Calculated properties

Within DFT-r2SCAN, interstitial O next to interstitial O in β-Si3N4 [P63/m] (charge -2, C1 symmetry, atom: the defect's O with the shorter distance to its nearest Si, with 2 Si as neighbours) (remark: the defect has a further local mode, which wasn't calculated) is found to have a ∠(Si–O–Si) of 111 degrees.